rhombohedral CoSnF6 (R-3, no. 148), point defect Mn_{Co}, 1 in every 4 substituted
functional: DFT-HSE06
remark: doubtful: it includes the strain energy of another functional's geometry
energy of substitution: -1.15 eV

tetragonal Pb4SnSSe4(100) (I4/m, no. 87), 19.1 Å thick
functional: DFT-PBEsol
ionisation energy: 4.43 eV

monoclinic PbCdBr2I2 (C2/m, no. 12), point defect Cu_{i}^0, 36-atom cell, chemical potentials of the pure elements
functional: MACE-MPA-0+D3(BJ) (machine-learned potential)
defect formation enthalpy ΔH_f: 1.14 eV

orthorhombic La2Sb(001) (Pnma, no. 62), 15.7 Å thick
functional: DFT-HSE06
remark: doubtful: it includes the strain energy of another functional's geometry
specific surface energy: 0.83 J/m²

monoclinic Y6As3TeS2 (C2/m, no. 12)
functional: DFT-r2SCAN
a-axis lattice constant: 17.83 Å
cell parameter along the b axis: 4.091 Å
cell parameter along the c axis: 8.220 Å

SiGeO4 (Cmmm), (010) surface, 12.3 Å film
functional: HSE06@PBE
calculated energy gap: 4.20 eV

In6GaPAs6 (R3m)
functional: N12-SX
calculated largest gap near E_F: 0.423 eV
calculated HOMO-LUMO energy gap ΔE_HL: 0.423 eV

trigonal HfTi2MoN4(11-20) (P-3m1, no. 164), 7.3 Å thick
functional: HISS
remark: doubtful: it includes the strain energy of another functional's geometry
specific surface energy: 2.38 J/m²

Rh4Co5 (I4/mmm), (100) surface, 7.7 Å film
functional: WC
magnetization M: 1.21 Bohr magnetons per atom

MgBi2O6 (P42/mnm), Cr substituting for Bi, 1 in 8
functional: vdW-DF2
total magnetic moment per cell: 0.927 Bohr magnetons
highest spin magnetic moment among all atomic sites: 0.819 Bohr magnetons

orthorhombic VNiGe(010) (Pnma, no. 62), 5.4 Å thick
functional: DFT-r2SCAN
specific surface energy: 2.10 J/m²

Ba5SrZrO8 (Immm)
functional: DFT-HSE06
calculated energy gap: 4.07 eV